According to HSE, trigonal ScCuSe2 in P3m1 has a computed bandgap of 1.6 eV.

According to r²SCAN, orthorhombic IrNi2W in Pmmn has a computed bandgap of 0.0 eV.